Calculated properties

r2SCAN gives an O atom (bonded to 2 In and 1 Zn; 1.66 Å from the defect) at interstitial H (charge -1; as a hydroxyl; nearest metals Zn at 2.7 Å, In at 2.8 Å, In at 2.8 Å, In at 2.8 Å and Zn at 2.9 Å) in amorphous In-Ga-Zn oxide (In:Ga:Zn = 5:1:3) (remark: not checked against measurements; a learned potential made the glass; it may ionize in a larger cell; metals trap two of the electrons, and in HSE06 such forms are almost never as stable as charge +1; includes a lasting rearrangement of the glass; without the cell's charged background, about 0.2 eV higher per unit of positive charge; with the core hole its sign may differ) an O 1s binding energy shift in the initial-state approximation, relative to the O mean in the pristine film of -0.26 eV and an initial-state O 1s core-level binding energy shift relative to the same atom in the defect-free structure of 0.30 eV.
r2SCAN predicts that an O atom (bonded to 1 In, 1 Ga and 2 Zn; 2.73 Å from the defect) at an O vacancy holding two H (charge 0; as two H on metals; the missing O was bonded to 3 In and 1 Zn; nearest metals Zn at 1.9 Å, In at 2.2 Å, In at 2.2 Å, In at 2.3 Å and Ga at 3.1 Å) in amorphous InGaZnO4 (cooled at 3 K/ps) (remark: not checked against measurements; a learned potential made the glass; with the core hole its sign may differ) has an O 1s binding energy shift in the initial-state approximation, relative to the O mean in the pristine film of 0.73 eV and an initial-state O 1s core-level binding energy shift relative to the same atom in the defect-free structure of 0.29 eV.
r2SCAN gives an O atom (bonded to 1 In, 1 Ga and 1 Zn; 2.80 Å from the defect) at an O vacancy (charge +2; the missing O was bonded to 4 In; nearest metals In at 2.1 Å, In at 2.5 Å, In at 2.6 Å, In at 2.7 Å and Zn at 3.6 Å) in amorphous In-Ga-Zn oxide (In:Ga:Zn = 2:1:1) (remark: not checked against measurements; a learned potential made the glass; without the cell's charged background, about 0.2 eV higher per unit of positive charge; with the core hole its sign may differ) an O 1s binding energy shift in the initial-state approximation, relative to the O mean in the pristine film of -0.23 eV and an initial-state O 1s core-level binding energy shift relative to the same atom in the defect-free structure of 0.30 eV.
r2SCAN gives an O atom (bonded to 2 In and 2 Zn; 3.97 Å from the defect) at an O vacancy (charge 0; the missing O was bonded to 2 In, 1 Ga and 1 Zn; nearest metals In at 1.9 Å, In at 2.2 Å, Ga at 2.4 Å, Zn at 3.0 Å and Zn at 3.4 Å) in non-crystalline In–Ga–Zn oxide with [In]:[Ga]:[Zn] = 2:1:3 (remark: not checked against measurements; a learned potential made the glass; includes a lasting rearrangement of the glass; with the core hole its sign may differ) an O 1s binding energy shift in the initial-state approximation, relative to the O mean in the pristine film of 0.23 eV and an initial-state O 1s core-level binding energy shift relative to the same atom in the defect-free structure of -0.08 eV.